DFT results

Ni3Si [Pm-3m], dissolved Al, rich limits set by the pure elements or spontaneous vacancies, ignoring other compounds
functional: DFT-r2SCAN
remark: not checked against measurements; a lower, disordered structure isn't counted; this route is in doubt
equilibrium interstitial diffusion activation energy Q in the Ni-rich limit, measured from its lowest-energy site: 5.84 eV
equilibrium interstitial diffusion activation energy Q in the Si-rich limit, measured from its lowest-energy site: 5.22 eV

HfC [Fm-3m, #225], Ge impurity, chemical potentials bounded by the elemental phases or spontaneous vacancy formation, competing compounds not considered
functional: optB86b-vdW on r²SCAN geometries
remark: not checked against measurements
equilibrium interstitial diffusion activation energy Q in the Hf-rich limit, measured from its lowest-energy site: 7.74 eV
equilibrium interstitial diffusion activation energy Q in the C-rich limit, measured from its lowest-energy site: 6.33 eV

ZrSi2 [Cmcm], dissolved Ge, rich limits set by the pure elements or spontaneous vacancies, ignoring other compounds
functional: RPBE on r²SCAN geometries
remark: not checked against measurements
equilibrium interstitial diffusion activation energy Q in the Zr-rich limit, measured from its lowest-energy site: 5.18 eV
equilibrium interstitial diffusion activation energy Q in the Si-rich limit, measured from its lowest-energy site: 4.35 eV

MoP [P-6m2, #187], Ge impurity, chemical potentials bounded by the elemental phases or spontaneous vacancy formation, competing compounds not considered
functional: RPBE on r²SCAN geometries
remark: not checked against measurements
equilibrium interstitial diffusion activation energy Q in the Mo-rich limit, measured from its lowest-energy site: 7.13 eV
equilibrium interstitial diffusion activation energy Q in the P-rich limit, measured from its lowest-energy site: 5.88 eV